Crystal; Space group; Theory; Ti 3d orbital occupancy per atom; Band center ε_3d − E_VBM of occupied Ti states [eV]; V 3d orbital occupancy per atom; Band center ε_3d − E_VBM of occupied V states [eV]; Ir 5d orbital occupancy per atom; Band center ε_5d − E_VBM of occupied Ir states [eV]
TiVIrAl; F-43m; r²SCAN; 2.9; -2.54; 3.9; -1.92; 8.0; -3.61